DFT results

Si-I, Sb_{Si}-V_{Si} complex, charge 0, spin 1/2, about Cs symmetry, nucleus: Si with 3 Si at 2.34 to 2.35 Å and 1 Sb at 2.59 Å, 6.02 Å from the atom with the most spin / PBEsol on HSE06 geometries (remark: the ground state is unsure) / net spin on the atom (in its Voronoi cell): 0.036 electrons
gas-phase DEA channel GaCl2(PH3) + e⁻ → GaCl2⁻ + PH3 / B2GP-PLYP-D3(BJ)//ωB97X-D3(BJ) (remark: not checked against measurements) / thermochemical threshold energy at 0 K: -2.53 eV